DFT results

When orthorhombic ZrTi2Zn2Sn2 (Fmmm) (ε_biax = -3% in the (010) plane) is calculated with PET-OMAD-S (machine-learned potential), the strain-induced change in total energy is 26.57 meV/atom and the half-trace of the in-plane stress tensor (compression negative) is -8.396 GPa. We ran PET-OMat-S (machine-learned potential) on monoclinic Li2NiAlO4 (C2/m) (ε_biax = +1.5% in the (001) plane) and found that its strain-induced change in total energy is 2.935 meV/atom and its half-trace of the in-plane stress tensor (compression negative) is 3.522 GPa. We ran GFN1-xTB (tight binding) on 14H-SiC (P3m1) (+0.8% biaxial strain in the (0001) plane) and found that its strain-induced change in total energy is 2.191 meV/atom and its half-trace of the in-plane stress tensor (compression negative) is 3.838 GPa. We ran rigid-ion Morse (force field) on orthorhombic MgZn2O3 (Imm2) (-1% [010] uniaxial strain) and found that its strain-induced change in total energy is 0.343 meV/atom and its σ_uniaxial (tensile > 0) is -0.968 GPa. When cubic BaSnO3 (Pm-3m) (ε_biax = +1.2% in the (110) plane) is calculated with PET-OMAD-S (machine-learned potential), the strain-induced change in total energy is 3.659 meV/atom and the half-trace of the in-plane stress tensor (compression negative) is 3.407 GPa. We ran MACE-MPA-0 (machine-learned potential) on tetragonal PbSn4S5 (I4/mmm) (-1% [001] uniaxial strain) and found that its strain-induced change in total energy is 0.889 meV/atom and its σ_uniaxial (tensile > 0) is -1.128 GPa. When In4GaAlN6 (Cm) (-2% uniaxial strain along [001]) is calculated with GFN1-xTB (tight binding), the strain-induced change in total energy is 1.413 meV/atom and the σ_uniaxial (tensile > 0) is -1.437 GPa. We ran PBE on HfSiC2 (P3m1) (+1.5% shear strain between [1-100] and [0001]) and found that its strain-induced change in total energy is 0.157 meV/atom and its τ is 0.263 GPa. When rhombohedral Ca2SrP2O8 (R-3m) (+1.2% [0001] uniaxial strain) is calculated with PET-OMAD-S (machine-learned potential), the strain-induced change in total energy is 0.958 meV/atom and the σ_uniaxial (tensile > 0) is 2.130 GPa. We ran Stillinger-Weber (force field) on CdZnSe2 (P3m1) (+4.5% shear strain between [1-100] and [0001]) and found that its strain-induced change in total energy is 3.889 meV/atom and its τ is 1.132 GPa. When galena (PbS) (Fm-3m) (+3.6% [111] uniaxial strain, lateral dimensions fixed) is calculated with PBEsol, the strain-induced change in total energy is 8.577 meV/atom and the σ_uniaxial (tensile > 0) is 3.014 GPa. When TiO2-II (Pbcn) (+1.5% biaxial strain in the (100) plane, other dimensions held) is calculated with MACE-MPA-0 (machine-learned potential), the strain-induced change in total energy is 5.940 meV/atom and the half-trace of the in-plane stress tensor (compression negative) is 5.803 GPa. When orthorhombic IrPt2 (Immm) (ε_biax = +1% in the (001) plane) is calculated with PET-OMAD-S (machine-learned potential), the strain-induced change in total energy is 4.240 meV/atom and the half-trace of the in-plane stress tensor (compression negative) is 4.720 GPa. When orthorhombic GeSi2O6 (C222) (ε_biax = +0.8% in the (001) plane) is calculated with r2SCAN, the strain-induced change in total energy is 0.725 meV/atom and the half-trace of the in-plane stress tensor (compression negative) is 1.000 GPa. We ran PBEsol on trigonal YGaN2 (P3m1) (ε_biax = -2.4% in the (0001) plane) and found that its strain-induced change in total energy is 8.818 meV/atom and its half-trace of the in-plane stress tensor (compression negative) is -4.195 GPa. We ran PBEsol on θ-Al2O3 (C2/m) (+1% uniaxial strain along [010]) and found that its strain-induced change in total energy is 0.975 meV/atom and its σ_uniaxial (tensile > 0) is 3.273 GPa. When orthorhombic In2VPO8 (Amm2) (+3.6% biaxial strain in (001), no Poisson relaxation) is calculated with r2SCAN, the strain-induced change in total energy is 23.13 meV/atom and the half-trace of the in-plane stress tensor (compression negative) is 7.750 GPa. We ran GFN1-xTB (tight binding) on Ru (ε_biax = -3.6% in the (11-20) plane) and found that its strain-induced change in total energy is 61.94 meV/atom and its half-trace of the in-plane stress tensor (compression negative) is -20.69 GPa. When trigonal Na2LiClBr2 (P3m1) (ε_biax = -1% in the (0001) plane) is calculated with PBE, the strain-induced change in total energy is 0.700 meV/atom and the half-trace of the in-plane stress tensor (compression negative) is -0.442 GPa. We ran PBEsol on tetragonal BaCaTiO4 (I4mm) (+1.6% biaxial strain in (100), no Poisson relaxation) and found that its strain-induced change in total energy is 4.769 meV/atom and its half-trace of the in-plane stress tensor (compression negative) is 3.506 GPa. We ran SevenNet-l3i5 (machine-learned potential) on monoclinic Si5C7 (Cm) (ε_biax = +0.5% in the (010) plane) and found that its strain-induced change in total energy is 0.382 meV/atom and its half-trace of the in-plane stress tensor (compression negative) is 1.095 GPa. We ran PET-OMat-S (machine-learned potential) on tetragonal Hf2ZrSiO8 (I-4m2) (ε_biax = -1.5% in the (001) plane) and found that its strain-induced change in total energy is 6.184 meV/atom and its half-trace of the in-plane stress tensor (compression negative) is -5.458 GPa. When tetragonal Sc5GaN6 (P4/mmm) (ε_biax = +2% in the (001) plane) is calculated with MACE-MPA-0+D3(BJ) (machine-learned potential), the strain-induced change in total energy is 10.53 meV/atom and the half-trace of the in-plane stress tensor (compression negative) is 7.298 GPa. When tetragonal Sr2TiNbO6 (P4/mmm) (-3% biaxial strain in (001), no Poisson relaxation) is calculated with RPBE, the strain-induced change in total energy is 32.94 meV/atom and the half-trace of the in-plane stress tensor (compression negative) is -14.64 GPa.